First-principles data

CoLi8O6 (P6_3cm, No. 185) / r2SCAN+U / hole mass (in the ab plane): 4.6 m_e / hole mass (along c): 9.4 m_e
BaCo2(PO4)2 (P21/c) / r2SCAN+U / hole mass (along b): 4.2 m_e / hole mass (at 5° from c): 14 m_e
Ba2LiAs2 (C2/m, No. 12) / r2SCAN+rVV10 / hole mass (along b): 0.33 m_e / hole mass (at 5° from the normal to the bc plane): 1.1 m_e / hole mass (at 5° from c): 3.2 m_e
Zr2NpBa3O9 (P-3m1, No. 164) / DFT-r2SCAN / hole mass (in the ab plane): 13 m_e / hole mass (along c): 38 m_e
Cs4RbKSb2 (P-6m2) / r2SCAN+rVV10 / hole mass (in the ab plane): 2.0 m_e / hole mass (along c): 2.8 m_e
CuPCl (R-3m, No. 166) / r2SCAN+rVV10 / hole mass (in the ab plane): 3.7 m_e / hole mass (along c): 0.61 m_e
Al2ZnCl8 (C2/m, No. 12) / r2SCAN+rVV10 / hole mass (along b): 2.1 m_e / hole mass (at 9° from c): 5.3 m_e / hole mass (at 9° from the normal to the bc plane): 20 m_e
RbHCl (P21/c) / r2SCAN+rVV10 / hole mass (along b): 3.2 m_e / hole mass (at 3° from c): 3.5 m_e / hole mass (at 3° from the normal to the bc plane): 21 m_e
Sr6Sn2O (P21/c) / DFT-r2SCAN / hole mass (at 3° from the normal to the bc plane): 2.7 m_e / hole mass (at 3° from c): 2.8 m_e / hole mass (along b): 2.9 m_e
BiZnF5 (C2/c) / DFT-r2SCAN / hole mass (normal to the bc plane): 0.85 m_e / hole mass (along b): 1.7 m_e / hole mass (along c): 15 m_e
zirconium pyrophosphate (Pnnm, No. 58) / DFT-r2SCAN / hole mass (along c): 1.6 m_e / hole mass (along b): 3.2 m_e / hole mass (along a): 6.3 m_e
PdSb2S4 (P2_1/c, No. 14) / r2SCAN+rVV10 / hole mass (along b): 0.35 m_e / hole mass (along [101]): 0.45 m_e / hole mass (at 20° from [10−1]): 2.0 m_e
AgYBaTe3 (Cmcm, No. 63) / r2SCAN+rVV10 / hole mass (along a): 0.27 m_e / hole mass (along c): 0.63 m_e / hole mass (along b): 0.77 m_e
CeLi8O6 (R-3, No. 148) / DFT-r2SCAN / hole mass (in the ab plane): 3.0 m_e / hole mass (along c): 2.5 m_e
C27H24FeN2 (P1, No. 1) / r2SCAN+rVV10 / hole mass (along b): 10 m_e / hole mass (at 3° from a): 40 m_e
Ba3GeO (Pnma) / r2SCAN+rVV10 / hole mass (along c): 0.48 m_e / hole mass (along a): 0.76 m_e / hole mass (along b): 0.77 m_e
struvite-type RbMgPO4·6H2O / r2SCAN+rVV10 / hole mass (along b): 9.0 m_e / hole mass (along c): 42 m_e
TmK2SbTe4 (P2/m, No. 10) / r2SCAN+rVV10 / hole mass (along a): 0.47 m_e / hole mass (along b): 1.0 m_e / hole mass (normal to the ab plane): 10 m_e
C10H13O11Pr (P-1, No. 2) / r2SCAN+rVV10 / hole mass (at 3° from [10−1]): 5.6 m_e
δ-zinc chloride / r2SCAN+rVV10 / hole mass (along a): 2.0 m_e / hole mass (along c): 2.9 m_e / hole mass (along b): 3.2 m_e
ScAgO2 (P6_3/mmc, No. 194) / DFT-r2SCAN / hole mass (in the ab plane): 1.7 m_e / hole mass (along c): 3.5 m_e
B3AsO6 (C2/c, No. 15) / DFT-r2SCAN / hole mass (at 14° from the normal to the bc plane): 1.1 m_e / hole mass (at 14° from c): 2.9 m_e / hole mass (along b): 15 m_e
ThNa2GeSe4 (P2/m, No. 10) / r2SCAN+rVV10 / hole mass (at 6° from a): 0.27 m_e / hole mass (along b): 1.2 m_e / hole mass (at 6° from the normal to the ab plane): 1.4 m_e
Ruddlesden-Popper Cd2Rb3Cl7 / r2SCAN+rVV10 / hole mass (in the ab plane): 1.3 m_e / hole mass (along c): 30 m_e
Ag3FeF7 (Cm) / r2SCAN+U / hole mass (at 16° from a): 4.8 m_e / hole mass (along b): 9.0 m_e / hole mass (at 16° from the normal to the ab plane): 20 m_e
BiAgBaS3 (P2_1/m, No. 11) / r2SCAN+rVV10 / hole mass (along b): 0.58 m_e / hole mass (along a): 9.6 m_e
Tc2La2O9 (P-1, No. 2) / DFT-r2SCAN / hole mass (at 5° from b): 2.4 m_e / hole mass (along a): 29 m_e
C6H11NO3S (C2, No. 5) / r2SCAN+rVV10 / hole mass (at 10° from the normal to the bc plane): 8.3 m_e / hole mass (along b): 15 m_e / hole mass (at 10° from c): 39 m_e
Co5Ba6O15 (P1, No. 1) / r2SCAN+U / hole mass (at 23° from the normal to the ac plane): 3.0 m_e / hole mass (at 14° from [111]): 7.1 m_e / hole mass (at 10° from [10−1]): 13 m_e
La2OTe2 (Ibam, No. 72) / r2SCAN+rVV10 / hole mass (along c): 0.23 m_e / hole mass (along a): 1.1 m_e / hole mass (along b): 1.3 m_e
NpIn3Br7 (Cm, No. 8) / r2SCAN+rVV10 / hole mass (along b): 0.56 m_e / hole mass (at 12° from the normal to the bc plane): 1.2 m_e / hole mass (at 12° from c): 1.4 m_e
C26H36N4O6 (P-1, No. 2) / r2SCAN+rVV10 / hole mass (at 13° from a): 13 m_e / hole mass (at 6° from the normal to the ab plane): 19 m_e